Calculated properties

HSE06 gives Pd(Ga) in wurtzite gallium nitride in P6_3mc (charge -1, spin 1, about Cs symmetry, nucleus: Ga with 4 N at 1.90 to 1.96 Å, 3.24 Å from the atom with the most spin, mean of 2 alike) (remark: the isotropic part lacks core polarization) an isotropic hyperfine parameter a(⁶⁹Ga) of -17.3 MHz and a dipolar hyperfine coupling T(⁶⁹Ga) (A∥ = A_iso + 2T) of 0.52 MHz.

HSE06 predicts that the Ge(Ga)-Zn(Ga) associate in β-gallium oxide (charge +1, spin 1/2, on the Ga site with 4 O at a mean 1.84 Å and the Ga site with 4 O at a mean 1.84 Å, about C1 symmetry, nucleus: Ga with 4 O at 1.82 to 1.87 Å, 3.23 Å from the atom with the most spin) (remark: the isotropic part lacks core polarization) has an isotropic hyperfine parameter a(⁶⁹Ga) of -25.8 MHz and a dipolar hyperfine coupling T(⁶⁹Ga) (A∥ = A_iso + 2T) of 0.55 MHz.

PBEsol on HSE06 geometries gives the Mg(Ga)-O(P) associate in zinc-blende gallium phosphide in F-43m (charge -1, spin 1/2, about Cs symmetry, nucleus: Ga with 3 P at 2.36 to 2.38 Å, with the most spin) (remark: the isotropic part lacks core polarization) an isotropic hyperfine parameter a(⁶⁹Ga) of 1508 MHz and a dipolar hyperfine coupling T(⁶⁹Ga) (A∥ = A_iso + 2T) of 71.3 MHz.

r2SCAN on HSE06 geometries predicts that Zr(Ga) in zinc-blende gallium arsenide (charge 0, spin 1/2, about D2 symmetry, nucleus: Ga with 4 As at 2.44 to 2.46 Å, 4.05 Å from the atom with the most spin, mean of 4 alike) (remark: another electronic state than HSE06's; the isotropic part lacks core polarization; in a test radical the isotropic part was over 25% off the all-electron value) has an isotropic hyperfine parameter a(⁶⁹Ga) of 5.84 MHz and a dipolar hyperfine coupling T(⁶⁹Ga) (A∥ = A_iso + 2T) of -0.27 MHz.

r2SCAN on HSE06 geometries gives the F(O)-Ga(Al) associate in alpha-alumina in R-3c (charge 0, spin 1/2, about C1 symmetry, nucleus: Ga with 5 O at 1.93 to 2.25 Å, part of the defect and with the most spin) (remark: this charge is never the stable one; the isotropic part lacks core polarization; in a test radical the isotropic part was over 25% off the all-electron value) an isotropic hyperfine parameter a(⁶⁹Ga) of 7482 MHz and a dipolar hyperfine coupling T(⁶⁹Ga) (A∥ = A_iso + 2T) of 55.4 MHz.